Simulation summary

rev-vdW-DF2 gives the reaction WO(C6H6)* → W(C6H6)* + O* on W(110) (remark: this method missed its lab check; an adsorbate's ring lies on the surface, and has nearly left its metal; the barrier may be far too high, as the path may not begin at the reactant's lowest pose) an activation barrier from the adsorbed reactant of 1.07 eV.